Computed values

crystal & case & theory & remark & enthalpy at 298 K relative to the separated reactants [kJ/mol] \\
\hline
initial complex of TaHCl4 with BH3 on the gas-phase ligand-exchange pathway to TaH2Cl3 + BH2Cl & calculated as a singlet & ωB97M-V//ωB97X-D3(BJ) & not checked against measurements & -128.2 \\
reactant complex of the gas-phase protolysis Ta((CH3)3CN)(N(CH3)2)3 + H2O2 → Ta((CH3)3CN)(N(CH3)2)2(OOH) + HN(CH3)2 & calculated as a singlet & PBE0-D3(BJ)//ωB97X-D3(BJ) & not checked against measurements & -33.9 \\
reactant complex of the gas-phase protolysis Co(Me-amd)2 + HCl → Co(Me-amd)Cl + HMe-amd & quartet; HMe-amd: N,N'-dimethylacetamidine, Me-amd: N,N'-dimethylacetamidinate & r2SCAN-D4//ωB97X-D3(BJ) & not checked against measurements & -45.9 \\
the reactant complex of the gas-phase abstraction Al(CH3CH(CH3)O)(CH3)2 + F → Al(CH3CH(CH3)O)(CH2)(CH3) + HF & doublet & r2SCAN-D4//ωB97X-D3(BJ) & not checked against measurements & -369.1 \\
intermediate species formed as Ta(OH)3Cl2 and H2O undergo gas-phase protonolysis to Ta(OH)4Cl and HCl & singlet, whose only reacting bonds are the old H-O and the new Ta-O, off the path & PBE0-D3(BJ)//ωB97X-D3(BJ) & not checked against measurements & -6.4 \\
RhCl(CO)···HF precursor complex on the gas-phase oxidative-addition pathway to RhHClF(CO) & triplet multiplicity & r2SCAN-D4//ωB97X-D3(BJ) & not checked against measurements & -49.1 \\
an intermediate of the gas-phase ligand exchange TaH2I3 + BH3 → TaH3I2 + BH2I & singlet, with both the old and the new bonds & PBE0-D3(BJ)//ωB97X-D3(BJ) & not checked against measurements & -119.0 \\
reactant complex of the gas-phase abstraction Mo((CH3)3CN)2Cl2 + H → Mo(CH3C(CH2)(CH3)N)((CH3)3CN)Cl2 + H2 & in the doublet electronic state & PW6B95-D3(BJ)//ωB97X-D3(BJ) & not checked against measurements & -1.9 \\